DFT results

Compound & System & Functional & Remark & Axial ⁹¹Zr hyperfine coupling b (A∥ = a + 2b) [MHz] \\
\hline
monoclinic zirconia & (Sc$_{\mathrm{Zr}}$ + H$_{\mathrm{i}}$) complex, charge -1, spin 1/2, about C1 symmetry, nucleus: Zr with 7 O at 2.09 to 2.26 Å, 3.35 Å from the atom with the most spin & r2SCAN on HSE06 geometries & hardly checked against measurements for such a metal; this charge is never the stable one; the orbital term is left out, and may be large; the isotropic part lacks core polarization; in a test radical the isotropic part was over 25% off the all-electron value & -4.95 \\